Simulation summary

Calculations on the reaction HfCp(NMe2)3 → Hf(C5H5)(NMe2)2* + NMe2* (HfCp(NMe2)3 = (cyclopentadienyl)tris(dimethylamido)hafnium) at a full inhibitor layer of CF3COOH (bound by CF3COOH → C2O2F3* + ½ H2; 6.1 per nm²) on pristine Cu(111) (cell footprint 1.48 nm², gas pressure set to 10 Pa) with transition-state theory on r²SCAN+rVV10 (remark: not checked against measurements; a lower path may exist; from a constrained structure, not a true saddle; the adsorbed precursor is ionized, so this holds only at about one per cell; the inhibitors move aside, over an unknown barrier; with estimated vibrations) yield a base-10 logarithm of the Arrhenius A factor for reaction from the adsorbed precursor state in s⁻¹ at 250 °C of 9.8 and a log k (base 10, k in s⁻¹) for the surface reaction from the adsorbed state at 250 °C of -45.2.
Calculations on the reaction Ru(EtCp)2 → Ru(EtCp)* + EtCp* (Ru(EtCp)2 = bis(ethylcyclopentadienyl)ruthenium) on amorphous HfO2 with 6.7 OH/nm² (cell footprint 1.19 nm², gas pressure set to 10 Pa) with transition-state theory on r²SCAN+rVV10 (remark: this method missed its lab check on sticking probabilities; crowded by its periodic images; one patch of a glass that a learned potential made; the saddle may be that of another motion; with estimated vibrations) yield a base-10 logarithm of the Arrhenius A factor for reaction from the adsorbed precursor state in s⁻¹ at 250 °C of 11.8 and a log k (base 10, k in s⁻¹) for the surface reaction from the adsorbed state at 250 °C of -17.7.
Calculations on the reaction [C2H3O2]* + Mo(PhEt)2 → [C2H3O2]Mo(PhEt)* + PhEt (Mo(PhEt)2 = bis(ethylbenzene)molybdenum) at a full inhibitor layer of acetic acid (bound by AcOH → C2H3O2* + ½ H2; 7.4 per nm²), less one molecule per cell, on pristine W(110) (cell footprint 1.48 nm², gas pressure set to 10 Pa) with transition-state theory on r²SCAN+rVV10 (remark: not checked against measurements; from a constrained structure, not a true saddle; the top may be a constrained point on the way into the layer; the true top may be higher; with estimated vibrations) yield a base-10 logarithm of the Arrhenius A factor for reaction from the adsorbed precursor state in s⁻¹ at 250 °C of 11.6 and a log k (base 10, k in s⁻¹) for the surface reaction from the adsorbed state at 250 °C of -17.1.
With transition-state theory on r²SCAN+rVV10, we obtain for the reaction Mo(CO)6 → MoC6O6(NH2)* (in which the surface's Si-N bond parts, with what it took from the surface in brackets) at a full inhibitor layer of pivalic acid (bound by tBuCOOH + NH2* → C5H9O2* + NH3; 3.4 per nm²), less one molecule per cell, on amorphous Si3N4 with 4.3 NH2 and 4.3 NH per nm² (1.16 nm² cell, gas at 10 Pa) (remark: not checked against measurements; its edge-sharing tetrahedra may be unusually reactive; one patch of a glass that a learned potential made; the slab has a lower form; with estimated vibrations) a base-10 logarithm of the Arrhenius A factor for reaction from the adsorbed precursor state in s⁻¹ at 250 °C of 12.2 and a log k (base 10, k in s⁻¹) for the surface reaction from the adsorbed state at 250 °C of -10.5.